When NiSb (10-11) grown on AgLaOS (102) is calculated with r2SCAN+rVV10, the shortest nearest-neighbor distance across the interface is 2.04 angstrom and the interface dipole potential step ΔV is 1.07 eV.